BaAgScS3 in No. 62; HSE06 hybrid DFT; calculated minimum direct band gap 1.88 eV; calculated electronic band gap Eg with SOC included 1.88 eV
Cu2NiBr8 in P-1; r²SCAN+U+rVV10; Cu–Br nearest-neighbor distance 2.35 angstrom; minimum Br–Br interatomic distance 2.44 angstrom; Ni–Br nearest-neighbor distance 2.51 angstrom
TlPbI2Cl in No. 63; r²SCAN+rVV10; electron effective mass mn* (density of states) 0.76 m0; effective DOS Nc (T = 300 K) 1.7e+19 cm⁻³; splitting between the lowest and second-lowest conduction bands 0.02 eV; mh 0.75 m0; hole DOS mass mdh 0.89 m0; effective DOS Nv (T = 300 K) 2.1e+19 cm⁻³
KAgSbSe3 in P21/m; r²SCAN+rVV10; ⟨ε2^inter⟩ (800–2500 nm) 7.4
Ca3LaZn8 in No. 156; r2SCAN meta-GGA; average Bader volume of Ca 14.6 Å^3; average Bader volume of La 24.1 Å^3; average Bader volume of Zn 21.4 Å^3
CuF2·2H2O in No. 12; r²SCAN+rVV10; bulk elastic modulus 49 GPa
TiNbV4 in F-43m; r2SCAN meta-GGA; Ti atomic magnetic moment μ(Ti) 0.24 μB; Nb atomic magnetic moment μ(Nb) 0.05 μB; V atomic magnetic moment μ(V) 0.18 μB
C5H6N6 in P2/c; r²SCAN+rVV10; calculated minimum direct band gap 5.01 eV
HfV3B4 in No. 25; r2SCAN meta-GGA; average net Bader charge per Hf atom 1.42 e; average net Bader charge per V atom 1.02 e; average net Bader charge per B atom -1.12 e
ZnGa2Po4 in No. 111; HSE06 hybrid DFT; calculated minimum direct band gap 0.50 eV; calculated electronic band gap Eg with SOC included 0.00 eV
Ca2Ir3Al9 in No. 63; r2SCAN meta-GGA; spectral extent of optical hyperbolicity 0.00 eV; ⟨ε2^inter⟩ (800–2500 nm) 30
CrWF6 in No. 148; r²SCAN+U; Pugh's ratio B/G 1.28; longitudinal acoustic velocity 3.44 km s⁻¹; transverse elastic wave velocity vt 2.13 km s⁻¹; mean sound speed 2.35 km s⁻¹; Debye temperature 298 K; κ_min 0.78 W m-1 K-1